DFT results

Within r²SCAN+D3(BJ), MgHfO3 (space group R-3) (remark: doubtful: it includes the strain energy of another functional's geometry) is found to have a formation energy from the elements of -3.45 eV/atom.

Within r²SCAN+rVV10, Zr4C3O (space group Cmmm) is found to have a formation energy from the elements of -1.60 eV/atom.

Zn₂Pt₂LaSr (space group P3̄m1) was studied in PBEsol, where its formation energy from the elements equals -0.74 eV/atom.

Within HSE06, stannite ZnAg₂GeSe₄ is found to have a formation energy from the elements of -0.41 eV/atom.

AuBa₂As (space group R3̄m) was studied in PET-MAD-S 1.6+D3(BJ) (machine-learned potential), where its formation energy from the elements equals -1.11 eV/atom.

Within PET-OMAD-S (machine-learned potential), GaCuY₂ (space group Fm3̄m) is found to have a formation energy from the elements of -0.44 eV/atom.

Au₃CuTa₄Zr₄ (space group I4mm) was studied in MACE-MPA-0 (machine-learned potential), where its formation energy from the elements equals -0.27 eV/atom.

Within PET-OMAD-S (machine-learned potential), Ca₂PI (space group R3̄m) is found to have a formation energy from the elements of -1.50 eV/atom.

Within r2SCAN, InAlW₂O₈ (space group Cm) is found to have a formation energy from the elements of -2.36 eV/atom.

Within SevenNet-0 (machine-learned potential), CaMn2Bi2 (space group P-3m1) (remark: not the ground state) is found to have a formation energy from the elements of -0.01 eV/atom.

Sr4CdHgAs4 (space group Cm) was studied in HSE06, where its formation energy from the elements equals -1.05 eV/atom.

AuTi₅ (space group Cmmm) was studied in HSE06, where its formation energy from the elements equals -0.14 eV/atom.

Within RPA@r²SCAN, AlCuPt₂ (space group Pmmm) is found to have a formation energy from the elements of -0.72 eV/atom.

Within PBEsol+D3(BJ), Zn₆MgSe₇ (space group R3m) (remark: doubtful: it includes the strain energy of another functional's geometry) is found to have a formation energy from the elements of -0.59 eV/atom.

Within r²SCAN+SOC, Cu2Al2SeS3 (space group C2) is found to have a formation energy from the elements of -0.93 eV/atom.

AgNaSe (space group F4̄3m) was studied in r2SCAN, where its formation energy from the elements equals -0.70 eV/atom.

Cu₃AuY₂ (space group P4mm) was studied in mBEEF (remark: doubtful: it includes the strain energy of another functional's geometry), where its formation energy from the elements equals -0.41 eV/atom.

Within r2SCAN, RuScK₂O₆ (space group Fm3̄m) is found to have a formation energy from the elements of -1.97 eV/atom.

Pt₅MgAs (space group P4/mmm) was studied in HSE06, where its formation energy from the elements equals -0.65 eV/atom.

TlRbGe₂Cl₆ (space group R3) was studied in r2SCAN (remark: doubtful: it relaxed to a cell whose proportions differ from the given one's by over 8%), where its formation energy from the elements equals -1.26 eV/atom.

Within r2SCAN, Au₄PdY (space group R3m) is found to have a formation energy from the elements of -0.57 eV/atom.

Ga₂CoFeMn₈ (space group P1̄) was studied in PBEsol (remark: doubtful), where its formation energy from the elements equals -0.07 eV/atom.

Within PET-OMat-S (machine-learned potential), Pt₄CoFeTa₂ (space group Cmmm) is found to have a formation energy from the elements of -0.55 eV/atom.

Within PBEsol, Au₃GeBi₂ (space group I4/mmm) is found to have a formation energy from the elements of 0.06 eV/atom.